Crystal, Space group, Method, Result
Ir2ZnB, P63/mmc, r2SCAN meta-GGA, states at Fermi level with spin-orbit coupling 0.35 per eV per atom; cohesive energy with spin-orbit coupling 5.38 eV/atom
YbCu2, Imma, r2SCAN meta-GGA, states at Fermi level with spin-orbit coupling 1.22 per eV per atom
Au2 Ca3 Ga7, R3̄m, r2SCAN meta-GGA, states at Fermi level with spin-orbit coupling 0.35 per eV per atom
CeCoSb2, P4/nmm, r2SCAN meta-GGA, states at Fermi level with spin-orbit coupling 1.14 per eV per atom
Ca4PtCu3, Pmm2, r2SCAN meta-GGA, states at Fermi level with spin-orbit coupling 0.39 per eV per atom; cohesive energy with spin-orbit coupling 3.49 eV/atom
Au4 Mg2 Sc1 Zn1, R3̄m, r2SCAN meta-GGA, states at Fermi level with spin-orbit coupling 0.38 per eV per atom
Sc8 Si1 Te3, Pm, r2SCAN meta-GGA, states at Fermi level with spin-orbit coupling 0.57 per eV per atom
Ga1 Ir1 Pt1 Sc1, Pmmm, r2SCAN meta-GGA, states at Fermi level with spin-orbit coupling 0.39 per eV per atom
La2AuO4, I4/mmm, r2SCAN meta-GGA, states at Fermi level with spin-orbit coupling 0.06 per eV per atom
HfNi15Si4, P4/mmm, r2SCAN meta-GGA, states at Fermi level with spin-orbit coupling 0.46 per eV per atom; cohesive energy with spin-orbit coupling 5.09 eV/atom
PtAu2Zn8, C2/m, r2SCAN meta-GGA, states at Fermi level with spin-orbit coupling 0.25 per eV per atom
Ta6AlSb, Pm-3, r2SCAN meta-GGA, states at Fermi level with spin-orbit coupling 1.33 per eV per atom
Au1 Ba4, I4₁/amd, r2SCAN meta-GGA, states at Fermi level with spin-orbit coupling 1.09 per eV per atom
Y2Rh5B2Sb, P4/mbm, r2SCAN meta-GGA, states at Fermi level with spin-orbit coupling 0.28 per eV per atom
Ag1 Ir1 La4, F4̄3m, r2SCAN meta-GGA, states at Fermi level with spin-orbit coupling 0.94 per eV per atom
Pt3 Ru1 Si4 Zr2, P4̄m2, r2SCAN meta-GGA, states at Fermi level with spin-orbit coupling 0.31 per eV per atom; cohesive energy with spin-orbit coupling 6.11 eV/atom